Calculated properties

- a 4-atom Nb cluster on monolayer MoSe2, lowest form found, unreacted with the surface: HSE06+D3(BJ)//r2SCAN+rVV10 (remark: the same calculation in r2SCAN+rVV10 missed its lab check; rests on an intact structure that is metastable against reacting with the surface) energy cost of dividing into two surface-bound clusters with 2 and 2 atoms 4.26 eV